Pb3WS4Se4 (#160); mBEEF; reflectance (589 nm) 36.70 %; refractive index n (λ = 589 nm) 3.236; imaginary refractive index (589 nm) 1.583; refractive index n (λ = 193 nm) 1.392; imaginary refractive index (193 nm) 1.954
dichromium carbide (#140), at the lattice parameters of Cr2B; DFT (PBEsol); reflectance (589 nm) 62.61 %; refractive index n (λ = 589 nm) 3.369; imaginary refractive index (589 nm) 4.118; refractive index n (λ = 193 nm) 1.909; imaginary refractive index (193 nm) 3.083
CoCdOS (#129); MS2; reflectance (589 nm) 25.98 %; refractive index n (λ = 589 nm) 2.677; imaginary refractive index (589 nm) 0.973; refractive index n (λ = 193 nm) 1.613; imaginary refractive index (193 nm) 1.286
CrB-type niobium monoboride, +0.75% (001) biaxial strain; DFT (PBEsol); reflectance (589 nm) 52.63 %; refractive index n (λ = 589 nm) 3.216; imaginary refractive index (589 nm) 3.063; refractive index n (λ = 193 nm) 2.010; imaginary refractive index (193 nm) 2.453
Fe2TiSr3O9 (#123), +0.8% uniaxial deformation along [110]; DFT (r2SCAN); reflectance (589 nm) 34.54 %; refractive index n (λ = 589 nm) 2.772; imaginary refractive index (589 nm) 1.646; refractive index n (λ = 193 nm) 1.391; imaginary refractive index (193 nm) 0.792
NiVGe (#187), strained +1.5% in shear between [0001] and [1-100]; DFT (r2SCAN); reflectance (589 nm) 47.43 %; refractive index n (λ = 589 nm) 3.554; imaginary refractive index (589 nm) 2.511; refractive index n (λ = 193 nm) 1.873; imaginary refractive index (193 nm) 2.150
Ni2AgSn (Amm2); SOGGA; reflectance (589 nm) 48.13 %; refractive index n (λ = 589 nm) 2.387; imaginary refractive index (589 nm) 2.634; refractive index n (λ = 193 nm) 1.441; imaginary refractive index (193 nm) 2.074
Ta3Ir2PdGaAl2 (Amm2); DFT (PBEsol); reflectance (589 nm) 51.01 %; refractive index n (λ = 589 nm) 3.861; imaginary refractive index (589 nm) 2.809; refractive index n (λ = 193 nm) 1.543; imaginary refractive index (193 nm) 2.444
SnCs2Cl4I2 (#139); DFT-LDA; reflectance (589 nm) 14.13 %; refractive index n (λ = 589 nm) 2.177; imaginary refractive index (589 nm) 0.221; refractive index n (λ = 193 nm) 2.195; imaginary refractive index (193 nm) 1.062
Bi2FeCoO8 (#65), at 1.5 GPa; DFT (PBEsol); reflectance (589 nm) 41.45 %; refractive index n (λ = 589 nm) 2.491; imaginary refractive index (589 nm) 2.198; refractive index n (λ = 193 nm) 1.513; imaginary refractive index (193 nm) 1.256
Sn3TiSSe7 (#6), -0.8% (001) biaxial strain; r²SCAN+D3(BJ); reflectance (589 nm) 29.97 %; refractive index n (λ = 589 nm) 3.163; imaginary refractive index (589 nm) 0.858; refractive index n (λ = 193 nm) 2.020; imaginary refractive index (193 nm) 2.308
RhNi5MnTa (#47), uniaxially strained by +1.6% along [010], zero transverse strain; DFT (PBEsol); reflectance (589 nm) 64.58 %; refractive index n (λ = 589 nm) 4.273; imaginary refractive index (589 nm) 4.522; refractive index n (λ = 193 nm) 1.060; imaginary refractive index (193 nm) 2.136
Ag5ScMg4 (#123); LAK; reflectance (589 nm) 60.10 %; refractive index n (λ = 589 nm) 1.740; imaginary refractive index (589 nm) 3.152; refractive index n (λ = 193 nm) 0.879; imaginary refractive index (193 nm) 1.533
SnMoO2 (#156); MS-B86bl; reflectance (589 nm) 82.66 %; refractive index n (λ = 589 nm) 0.888; imaginary refractive index (589 nm) 4.113; refractive index n (λ = 193 nm) 2.050; imaginary refractive index (193 nm) 1.167
Ru5NiMoTi (#25); TPSS; reflectance (589 nm) 70.31 %; refractive index n (λ = 589 nm) 3.761; imaginary refractive index (589 nm) 5.293; refractive index n (λ = 193 nm) 0.781; imaginary refractive index (193 nm) 2.578
CaCu2VS4 (I-42m), at 3 GPa; DFT (r2SCAN); reflectance (589 nm) 33.55 %; refractive index n (λ = 589 nm) 3.474; imaginary refractive index (589 nm) 0.946; refractive index n (λ = 193 nm) 1.674; imaginary refractive index (193 nm) 1.196